DFT results

When CaLaPt4In2(11-20) surface in P-6m2 (thickness t = 6.9 Å) is calculated with DFT (PBEsol) (remark: doubtful), the N(E) within ~0.2 eV of EF is 0.347 states/eV per atom.

We ran r²SCAN+rVV10 on FePt2Au(11-20) surface in R-3m (thickness t = 4.1 Å) (remark: doubtful: it includes the strain energy of another functional's geometry) and found that its surface energy σ is 2.2 J/m^2.

We ran hybrid DFT (HSE06) on Sc3Ir2In3 in P-62m and found that its N(E) within ~0.4 eV of EF is 0.474 states/eV per atom.

We ran DFT (PBEsol) on the (10-10) surface of Mn3Ga in P63/mmc (13.2 Å film) (remark: not the ground state; doubtful) and found that its N(E) within ~0.2 eV of EF is 1.050 states/eV per atom, its DOS spin polarization near EF is -9.20 % and its maximum site-projected spin moment is 2.532 μ_B.